Simulation summary

According to r²SCAN+rVV10, a Taᵢ center in paraguanajuatite (Bi₂Se₃) has a nearest-neighbour Ta–Se distance, charge state +5 of 2.59 Å, a nearest-neighbour Ta–Se distance, charge state +4 of 2.60 Å and a nearest-neighbour Ta–Se distance, charge state +3 of 2.63 Å.